Within r2SCAN+rVV10 shifted to the HSE06 gap, B2O3 (C2/m) is found to have a long-wavelength limit of the optical refractive index n∞ of 1.60, a high-frequency dielectric constant of 2.57, a n at 589 nm of 1.62, a birefringence in the long-wavelength limit of 0.138, a 589 nm birefringence of 0.144 and a reciprocal dispersive power of 81. When B2O3 (amorphous, glass) is measured, the refractive index is 1.447 (at 589 nm). When B2O3 (hexagonal, P3121) is measured, the size of the birefringence is 0.033.
tetragonal In2Se3 (I41/amd, No. 141) was studied in r2SCAN+rVV10 shifted to the HSE06 gap, where its long-wavelength limit of the optical refractive index n∞ equals 2.82, its high-frequency dielectric constant equals 7.95, its n at 589 nm equals 3.17, its birefringence in the long-wavelength limit equals 0.024, its 589 nm birefringence equals 0.005 and its energy at which direct absorption first reaches 1 per micrometre equals 1.59 eV. Measurements on In2Se3 (phase not stated) find an electronic permittivity of 9.53.
triclinic Na2HPO4·H2O (P-1, No. 2) was studied in r2SCAN shifted to the HSE06 gap, where its long-wavelength limit of the optical refractive index n∞ equals 1.51, its high-frequency dielectric constant equals 2.28, its n at 589 nm equals 1.52, its birefringence in the long-wavelength limit equals 0.038, its 589 nm birefringence equals 0.039 and its reciprocal dispersive power equals 81.
Within r2SCAN shifted to the HSE06 gap, TiFeRuSi (F-43m) is found to have a long-wavelength limit of the optical refractive index n∞ of 4.41, a high-frequency dielectric constant of 19.4, a n at 589 nm of 5.29, an energy at which direct absorption first reaches 1 per micrometre of 1.77 eV, a calculated excess of the optical onset over the energy gap of 0.40 eV and an energy at which direct absorption first reaches 10 per micrometre of 2.26 eV.
triclinic Ag2AsCl5 (P1, No. 1) was studied in r2SCAN+rVV10 shifted to the HSE06 gap, where its long-wavelength limit of the optical refractive index n∞ equals 2.05, its high-frequency dielectric constant equals 4.18, its n at 589 nm equals 2.12, its birefringence in the long-wavelength limit equals 0.113, its 589 nm birefringence equals 0.149 and its reciprocal dispersive power equals 19.
orthorhombic GaCaB3O7 (Cmme, No. 67) was studied in r2SCAN shifted to the HSE06 gap, where its long-wavelength limit of the optical refractive index n∞ equals 1.73, its high-frequency dielectric constant equals 3.01, its n at 589 nm equals 1.75, its birefringence in the long-wavelength limit equals 0.031, its 589 nm birefringence equals 0.032 and its reciprocal dispersive power equals 83.
triclinic Co2Ni2Li3O8 (P-1, No. 2) was studied in r2SCAN+U shifted to the HSE06 gap, where its long-wavelength limit of the optical refractive index n∞ equals 3.11, its high-frequency dielectric constant equals 9.64, its n at 589 nm equals 3.04, its birefringence in the long-wavelength limit equals 0.382, its 589 nm birefringence equals 0.604 and its energy at which direct absorption first reaches 1 per micrometre equals 0.56 eV.
Within r2SCAN shifted to the HSE06 gap, orthorhombic ZrCaO3 (Pbam, No. 55) is found to have a long-wavelength limit of the optical refractive index n∞ of 1.98, a high-frequency dielectric constant of 3.94, a n at 589 nm of 2.02, a birefringence in the long-wavelength limit of 0.017, a 589 nm birefringence of 0.017 and a reciprocal dispersive power of 38. Measurements on ZrCaO3 (orthorhombic perovskite, Pnma) find a refractive index of 2.06 (at 589 nm, greatest principal value).